Simulation summary

1. YScAlN3 [Pmmm]: PBE density 4.763 g/cm³, mean distance to the nearest neighbour 2.195 Å, lattice constant a 3.177 Å, lattice constant b 4.663 Å, lattice constant c 9.548 Å, mean distance from Sc to its 6 nearest neighbours 2.297 Å